First-principles data

compound & symmetry & case & method & remark & principal value of A(²⁵Mg) with the lowest magnitude [MHz] & intermediate-magnitude principal value of the ²⁵Mg hyperfine tensor [MHz] & largest-magnitude ²⁵Mg A-tensor eigenvalue [MHz] \\
\hline
MgO & Fm-3m & B on Mg's site next to Sc on Mg's site, charge -1, spin 1/2, about Cs symmetry, nucleus: Mg with 6 O at 2.01 to 2.40 Å and 1 B at 2.33 Å, 2.33 Å from the atom with the most spin, mean of 2 alike & HSE06 & the isotropic part lacks core polarization & -5.00 & -5.05 & -7.02 \\
diamond (carbon) & - & Mg_C–Sn_C complex, charge -1, spin 1/2, about C1 symmetry, nucleus: Mg with 9 C at 1.82 to 2.07 Å and 1 Sn at 2.30 Å, part of the defect, 1.82 Å from the atom with the most spin & HSE06 & the isotropic part lacks core polarization & 2.89 & 3.57 & 4.22 \\